Simulation summary

Within r2SCAN+rVV10, SiH$_{2}$Cl$_{2}$ adsorbed on monolayer MoS$_{2}$ (freestanding) (molecularly adsorbed at 0.72 per nm²) is found to have a d$_{min}$(Si_ads···S_surf), nonbonded of 3.68 angstrom, a largest adsorption-induced change in Si-Cl bond length of 0.002 angstrom and a largest adsorption-induced change in Si-H bond length of 0.001 angstrom.